Simulation summary

Cl-passivated Si(100)-2×1 with each dimer atom bonded to one Cl, reaction Cl* + BuSH → SBu* + HCl (BuSH = butanethiol), lateral cell area: 1.18 nm²
functional: optB88-vdW//r²SCAN+rVV10
remark: r2SCAN+rVV10 missed its lab check on barriers; the saddle covers only part of the step
activation barrier from the adsorbed state: 0.67 eV
transition-state energy relative to the separated reactants: 0.19 eV

(101) surface of α-cristobalite SiO2 with a single-silanol density of 4.9 nm⁻², etch step (*O)2SiCl2 + HF(g) → (*O)SiCl2F + *OH (HF breaking the Si-O back bond; once the site has reacted with 1 HCl), periodic slab with a lateral area of 1.63 nm²
functional: rev-vdW-DF2//r²SCAN+rVV10
remark: r2SCAN+rVV10 missed its lab check on barriers
activation energy from the adsorbed state: 1.56 eV
transition-state energy relative to the separated reactants: 0.98 eV
reverse activation energy: 0.96 eV

β-Si3N4(0001) slab with coverages of 6.0 nm⁻² for Si-H and 6.0 nm⁻² for NH, reaction N-H* + RuO4 → N-RuO3(OH)*, lateral cell area: 1.50 nm²
functional: optB88-vdW//r²SCAN+rVV10
remark: r2SCAN+rVV10 missed its lab check on barriers; an electron probably moves on adsorption
activation barrier from the adsorbed state: 1.68 eV

(2×1)-reconstructed Si0.5Ge0.5(100) surface with each dimer atom capped by a single hydrogen atom, reaction Si-H* + BCl3 → Si-BCl2* + HCl (ligand exchange on a hydrogen-ended surface), 1.22 nm² slab cell
functional: rev-vdW-DF2//r²SCAN+rVV10
remark: not checked against measurements; one random arrangement of the alloy
activation energy from the adsorbed state: 1.37 eV
transition-state energy relative to the separated reactants: 1.11 eV
reverse activation barrier measured from the adsorbed final state: 0.75 eV
overall kinetic barrier for reaction and desorption (largest cumulative climb between any state and a later one): 1.37 eV

clean TiN (100) facet, reaction Mo(MeCp)(CO)2(NO) → O* + C8H7MoNO2* (Mo(MeCp)(CO)2(NO) = dicarbonyl(methylcyclopentadienyl)(nitrosyl)molybdenum), lateral cell area: 1.16 nm²
functional: RPBE//r²SCAN+rVV10
remark: r2SCAN+rVV10 missed its lab check on barriers
activation barrier from the adsorbed state: 0.56 eV
transition-state energy relative to the separated reactants: 0.16 eV

amorphous HfO2 with 6.7 OH per nm², reaction C4H10O3P* + H* → BuPO3H2 at a full inhibitor layer of butylphosphonic acid (bound by BuPO3H2 + OH* → PC4H10O3* + H2O; 3.3 per nm²), 1.19 nm² cell
functional: rev-vdW-DF2//r²SCAN+rVV10
remark: r2SCAN+rVV10 missed its lab check on layers' densities and losses; an unconfirmed saddle; one patch of a glass that a learned potential made; other bonds change too
activation energy: 0.71 eV